First-principles data

Ta2W3Al2 (space group R-3m); PET-OMat-S (machine-learned potential); formation energy from the elements 0.01 eV/atom
tetradymite-type Sb2SeTe2; optB88-vdW (remark: doubtful: it includes the strain energy of another functional's geometry); formation energy from the elements -0.17 eV/atom
PbZn5S4Se2 (space group P3m1); BEEF-vdW; formation energy from the elements -0.72 eV/atom
Cs3SO4F (space group I4/mcm); SevenNet-0 (machine-learned potential); formation energy from the elements -2.07 eV/atom
VCrPt2 (space group P4/mmm); PET-OMat-S (machine-learned potential); formation energy from the elements -0.35 eV/atom
Rh6SnPb (space group C2/m), C2/m order; PET-OMAD-S (machine-learned potential); formation energy from the elements -0.12 eV/atom
BaCdAu2As2 (space group P-3m1); AM05; formation energy from the elements -0.48 eV/atom
MoPt2 (space group P6/mmm); HSE06 (remark: doubtful: it includes the strain energy of another functional's geometry); formation energy from the elements -0.21 eV/atom
MgIr2O6 (space group P-421m); PBEsol; formation energy from the elements -1.22 eV/atom
WV3P4 (space group Pm); HSE06; formation energy from the elements -0.83 eV/atom
Na4Si3Ge (space group Pmm2); PET-OMAD-S (machine-learned potential); formation energy from the elements 0.00 eV/atom
In2SnS5 (space group P1); PBEsol; formation energy from the elements -0.41 eV/atom
Ba2PBr (space group R-3m); PBEsol+D3(BJ); formation energy from the elements -1.86 eV/atom
InGa4N3Bi2 (space group R3m); r2SCAN; formation energy from the elements -0.04 eV/atom
Li4Cl2IBr (space group I-4); LDA; formation energy from the elements -1.84 eV/atom
KRbLiHgF6 (space group P4/nmm); PBEsol; formation energy from the elements -2.18 eV/atom